Calculated properties

HSE06 on r2SCAN geometries predicts that an In atom (bonded to 5 O; 3.95 Å from the defect) at interstitial H (charge -1; as H on metal; nearest metals Ga at 1.6 Å, In at 2.2 Å, Zn at 3.5 Å, Zn at 3.8 Å and In at 4.0 Å) in low-density non-crystalline InGaZnO4 (mass density 4.75 g/cm³) (remark: such values missed their lab check, which had only other elements; a learned potential made the glass; usually not the lowest form at this charge) has a ¹¹⁵In quadrupole coupling C_Q (eQV_zz/h) of 423 MHz. LAK on r2SCAN geometries predicts that 4H-SiC (P63mc) with B on 1.56% of the Si sites (7.6×10²⁰ cm⁻³) (periodic array of neutral dopants, site beside 4 C (hexagonal), at the undoped r2SCAN lattice, site symmetry 3m, no spin-orbit coupling) (remark: not checked against measurements; another form is close in energy, and other methods may prefer it) has a depth of the Fermi level below the VBM (pristine host, same hole density, compensating jellium) of 0.137 eV. r2SCAN ΔSCF on r2SCAN+rVV10 geometries gives a C atom (bonded to 3 H and Al; one of 2 alike) of intact adsorbed AlMe2(OiPr) on bare CoSi2(111), ending in a Si-Co-Si trilayer (coverage 0.91 per nm²) (remark: not checked against measurements; at best metastable, as a reacted form is lower) a ΔBE (C 1s, adsorbate-free surface WF added) vs. C bonded to 3 H and Al in the gas-phase DMAI monomer, AlMe2(OiPr) of -1.70 eV, an initial-state part of the C 1s shift (relative to C bonded to 3 H and Al in gaseous AlMe2(OiPr), after adding the adsorbate-free surface's work function) of 0.40 eV and a final-state (screening) part of the C 1s shift (relative to C bonded to 3 H and Al in gaseous AlMe2(OiPr), after adding the adsorbate-free surface's work function) of -2.10 eV. ωB97M-V//ωB97X-D3(BJ) predicts that gaseous RuCpCl⁻ (anion of: chloro(cyclopentadienyl)ruthenium) (remark: a ground state's spin is unsure) has a multiplicity of the most stable spin state of 2. PBE0-D3(BJ)//ωB97X-D3(BJ) predicts that the reactant complex (RC) for the ligand-exchange reaction Si(OCH3)4 + AlH3 → SiH(OCH3)3 + AlH2(CH3O) in the gas phase (singlet) (remark: not checked against measurements) has an enthalpy at 298 K with respect to the infinitely separated reactants of -94.1 kJ/mol. r2SCAN meta-GGA predicts that interstitial Ru in amorphous Al2SiO5 (charge 0, mean over cells) (remark: a learned potential made the glass; an electronic state is unsure) has an atoms-in-molecules charge of Ru at the migration TS of -0.04 e, a M_tot (migration transition state) of 1 μ_B, a distance from Ru to its nearest atom at the transition state of migration of 2.11 angstrom and a strain energy of the glass at the transition state of migration of 1.91 eV. r2SCAN ΔSCF on r2SCAN+rVV10 geometries gives a surface O atom (bonded to H and Al, and to Sn of the adsorbate; 0.2 Å below the adsorbate-free surface's top heavy atom) beside intact adsorbed SnCl4 on amorphous Al2O3 with 7.2 OH per nm² (coverage 0.90 per nm²) (remark: its lab check passed, but had no case like this; one small patch, and a learned potential made the glass; the surface is metastable, as it has a lower form) an O 1s core-electron binding energy (CEBE) from the adsorbate-free substrate's vacuum level on a scale anchored to one measured line of 537.52 eV, an O 1s binding energy shift relative to the substrate peak of 1.49 eV, an O 1s initial-state shift vs. the substrate line of 1.13 eV and a final-state term of ΔE_B(O 1s) relative to the substrate peak of 0.36 eV. r2SCAN meta-GGA predicts that an O atom (bonded to 2 In and 1 Zn at 1.95 to 2.07 Å) in amorphous phase of In-Ga-Zn-O with 3:1:1 cation stoichiometry (defect-free, quenched sample 4) (remark: such values missed their lab check; a learned potential made the glass) has an oxygen-17 quadrupolar coupling C_Q of 4.61 MHz and a η (EFG) of 0.22. one-shot HSE06 on r2SCAN+rVV10 orbitals and geometries gives a freestanding Hf0.5Zr0.5O2 membrane with (101) faces and 3 cation layers, derived from the tetragonal P42/nmc polymorph (indexed on a 3.6 × 3.6 × 5.2 Å cell, Hf and Zr in alternate planes, bare) (remark: not checked against measurements; it may have no barrier to the lower form; only metastable; the k-mesh can miss a band edge) an electron affinity from the bulk band edge for the surface with the higher vacuum level of 2.35 eV and a bulk-based EA of the surface with the lower E_vac of 2.31 eV. harmonic transition-state theory on rev-vdW-DF2 predicts that dissociation of adsorbed Al(C2H5)Br into Al(C2H5)* and Br* on Al-terminated Al3Ta(110) (remark: this method missed its lab check on barriers; the saddle has no imaginary mode on a rigid slab) has a log10 k_f(200 °C) in s⁻¹ of 8.5, a log10 k_f(300 °C) in s⁻¹ of 9.2, a log10 k_f(400 °C) in s⁻¹ of 9.8 and a log10 of the reverse rate coefficient in s⁻¹ per surface site at 300 °C, for unit coverages of the reacting species of 12.4. scalar-relativistic CCSD(T) predicts that an isolated system of one neutral sodium atom and one neutral technetium atom (lowest electronic state found, relative to the separate atoms) (remark: not checked against measurements) has a pair potential V(r) at r = 0.6 Å of 517.3 eV, a pair potential V(r) at r = 0.7 Å of 303.5 eV, a pair potential V(r) at r = 0.9 Å of 126.0 eV, a pair potential V(r) at r = 1 Å of 83.71 eV, a pair potential V(r) at r = 1.1 Å of 55.70 eV and a pair potential V(r) at r = 1.2 Å of 37.21 eV. HSE06 hybrid DFT gives a Sn_Ge center in diamond-cubic Ge in Fd-3m (in its lowest form at each charge) an Ω_rel at q = 0 of 10.7 Å^3, a slope of the defect formation energy versus biaxial strain in the (001) plane (tensile positive) for charge state 0 of -63 meV/% and a dE_f/dε (uniaxial stress ∥ [110], tensile ε > 0, q = 0) of -31 meV/%.